Simulation summary

Formula, Space group, Functional, Remark, Energy of mixing from Ta2W2Ir and Ta2Nb2Ir in the I4/mmm structure [meV/atom]
Ta2NbWIr, "Fmm2, No. 42", HSEsol+SOC, doubtful: it includes the strain energy of another functional's geometry, -31.02